Computed values

- TiVO4 (110) [C2221, orthorhombic], 9.2 Å thin film: WC work function 4.95 eV
- GdSnO [P4/nmm], neutral Gd vacancy, 24-atom cell: r2SCAN+SOC (remark: doubtful) density of states within about 0.4 eV of the Fermi level 0.293 states/eV per atom